Crystal & Symmetry & System & Method & Remark & Result \\
\hline
hexagonal La2O3 & - & Sn dopant on a La site (Sn_La), spin-polarized, total moment 0 μB at charge state +1 and 1 μB at charge state 0, not the lowest-energy structure but a metastable one at charge state 0 & HISS & one charge is never the lowest (negative U); one vibration describes it poorly; the host also self-traps holes; such barriers missed their lab check, and real ones can be far lower & classical hole capture barrier at charge 0 from the configuration coordinate diagram 1.26 eV \\
4H-SiC & P63mc & As on Si's site next to interstitial H, on the hexagonal site of Si, net spin 0 μB at charge +2 and 1 μB at charge +1, in a metastable form at charge +1 & r2SCAN & a lower electronic state was found; one charge is never the lowest (negative U); the pair isn't bound at some charges; one vibration describes it poorly; from an extrapolated curve; such barriers missed their lab check, and real ones can be far lower & classical electron capture barrier at charge +2 from the configuration coordinate diagram 0.03 eV; nonradiative electron capture barrier in the Marcus approximation, charge state +2 before capture 0.08 eV; activation barrier for capture of a hole at charge +1, Marcus model 0.01 eV \\
monoclinic HfO2 & P21/c & pair made of a vacancy on the O sublattice and a C dopant on an O site (V_O–C_O), at O sites with 4 Hf neighbors (average 2.20 Å) and 3 Hf neighbors (average 2.08 Å), spin moment 1 μB in the +3 charge state and 0 μB in the +2 charge state, with the +3 charge state in a metastable structure & DD-r2SCAN & it has rearranged away from the named sites; one charge is never the lowest (negative U); the host also self-traps holes; such barriers missed their lab check, and real ones can be far lower & classical hole capture barrier at charge +2 from the configuration coordinate diagram 0.57 eV; activation barrier for capture of a hole at charge +2, Marcus model 0.51 eV \\
anatase TiO2 & I41/amd & N on O's site, net spin 1 μB at charge +6 and 0 μB at charge +5, in a metastable form at charge +5 & r2SCAN & it has rearranged away from the named sites; one charge is never the lowest (negative U); an unsure charge correction; such barriers missed their lab check, and real ones can be far lower & classical electron capture barrier at charge +6 from the configuration coordinate diagram 0.00 eV \\
AlN & - & pair made of a vacancy on the N sublattice and a Si dopant on an Al site (V_N–Si_Al), spin-polarized, total moment 1 μB at charge state -1 and 0 μB at charge state -2, not the lowest-energy structure but a metastable one at charge state -1 & HSE06 & one charge is never the lowest (negative U); such barriers missed their lab check, and real ones can be far lower & classical electron capture barrier at charge -1 from the configuration coordinate diagram 0.00 eV; nonradiative electron capture barrier in the Marcus approximation, charge state -1 before capture 0.00 eV \\
GaN & - & pair made of a vacancy on the Ga sublattice and a S dopant on a N site (V_Ga–S_N), total magnetic moment 1 μB for q = -1 and 0 μB for q = -2 & HISS & such barriers missed their lab check, and real ones can be far lower & classical electron capture barrier at charge -1 from the configuration coordinate diagram 0.34 eV; nonradiative electron capture barrier in the Marcus approximation, charge state -1 before capture 0.37 eV; activation barrier for capture of a hole at charge -2, Marcus model 0.95 eV \\
HfZrO4 & Pc & pair made of the H interstitial and a C dopant on an O site (H_i–C_O), O site, CN = 2 Hf + 1 Zr, ⟨d⟩ = 2.11 Å, M = 1 μB (q = +2) and 0 μB (q = +1), metastable geometry for q = +1 & r2SCAN & it has rearranged away from the named sites; one charge is never the lowest (negative U); the host also self-traps holes; such barriers missed their lab check, and real ones can be far lower & classical hole capture barrier at charge +1 from the configuration coordinate diagram 0.10 eV; activation barrier for capture of a hole at charge +1, Marcus model 0.09 eV \\
β-Si3N4 & P63/m & pair made of a vacancy on the N sublattice and a Hf dopant on a Si site (V_N–Hf_Si), nitrogen site having 3 silicon neighbours, mean distance 1.73 Å, excess of spin-up over spin-down worth 1 μB at charge +2 and 0 μB at charge +1 & DD-r2SCAN & one charge is never the lowest (negative U); one vibration describes it poorly; such barriers missed their lab check, and real ones can be far lower & classical hole capture barrier at charge +1 from the configuration coordinate diagram 0.10 eV \\
Si & - & pair made of the Mn interstitial and a Ga substitutional (Mn_i–Ga_Si), total magnetic moment 5 μB for q = +1 and 4 μB for q = 0 & DD-r2SCAN & from an extrapolated curve; such barriers missed their lab check, and real ones can be far lower & classical electron capture barrier at charge +1 from the configuration coordinate diagram 0.35 eV \\
beta-Ga2O3 & C2/m & pair made of a vacancy on the Ga sublattice and a Ca dopant on a Ga site (V_Ga–Ca_Ga), on Ga bonded to 4 O at 1.84 Å on average and Ga bonded to 6 O at 2.00 Å on average, magnetization 1 μB per cell at charge +1 and 2 μB per cell at charge 0 & HSE06 & the same atoms are lower as another defect; the spin is unsure; may be a broken-symmetry spin state; the host also self-traps holes; such barriers missed their lab check, and real ones can be far lower & classical hole capture barrier at charge 0 from the configuration coordinate diagram 0.00 eV; activation barrier for capture of a hole at charge 0, Marcus model 0.00 eV \\
ZnO & - & pair made of a vacancy on the O sublattice and a Mg dopant on a Zn site (V_O–Mg_Zn), total magnetic moment 1 μB for q = +1 and 0 μB for q = 0 & HSE06 & one charge is never the lowest (negative U); the pair isn't bound at some charges; such barriers missed their lab check, and real ones can be far lower & classical electron capture barrier at charge +1 from the configuration coordinate diagram 0.00 eV; nonradiative electron capture barrier in the Marcus approximation, charge state +1 before capture 0.00 eV; activation barrier for capture of a hole at charge 0, Marcus model 0.04 eV \\
ZrSiO4 & I41/amd & Y dopant on a Zr site (Y_Zr), total magnetic moment 2 μB for q = +1 and 1 μB for q = 0 & HSE06 & from an extrapolated curve; such barriers missed their lab check, and real ones can be far lower & classical hole capture barrier at charge 0 from the configuration coordinate diagram 0.20 eV; activation barrier for capture of a hole at charge 0, Marcus model 0.24 eV \\
alpha-Al2O3 & R-3c & Pt dopant on an Al site (Pt_Al), total magnetic moment 1 μB for q = +2 and 0 μB for q = +1 & r2SCAN & one charge would lose its carrier to a band; from an extrapolated curve; such barriers missed their lab check, and real ones can be far lower & classical hole capture barrier at charge +1 from the configuration coordinate diagram 0.33 eV; activation barrier for capture of a hole at charge +1, Marcus model 0.33 eV \\
zincblende ZnS & - & vacancy on the S sublattice (V_S), total magnetic moment 0 μB for q = +2 and 1 μB for q = +1 & DD-r2SCAN & one charge is never the lowest (negative U); from an extrapolated curve; such barriers missed their lab check, and real ones can be far lower & classical electron capture barrier at charge +2 from the configuration coordinate diagram 0.16 eV \\
HfSiO4 & I41/amd & vanadium (V, which isn't a vacancy) on Hf's site, net spin 2 μB at charge -1 and 3 μB at charge -2 & r2SCAN & from an extrapolated curve; such barriers missed their lab check, and real ones can be far lower & classical electron capture barrier at charge -1 from the configuration coordinate diagram 0.03 eV \\
diamond-cubic Ge & Fd-3m & Al on Ge's site next to N on Ge's site, net spin 1 μB at charge -1 and 0 μB at charge -2 & DD-r2SCAN & one charge is never the lowest (negative U); the carrier changes its orbital on the way; from an extrapolated curve; such barriers missed their lab check, and real ones can be far lower & classical hole capture barrier at charge -2 from the configuration coordinate diagram 0.02 eV \\
bixbyite In2O3 & Ia-3 & Na on In's site, on the In site with 6 O neighbours at a mean 2.19 Å, net spin 1 μB at charge +1 and 0 μB at charge 0 & HSE06 & the same atoms are lower as another defect; the carrier changes its orbital on the way; the host also self-traps holes; from an extrapolated curve; such barriers missed their lab check, and real ones can be far lower & classical hole capture barrier at charge 0 from the configuration coordinate diagram 0.06 eV; activation barrier for capture of a hole at charge 0, Marcus model 0.08 eV \\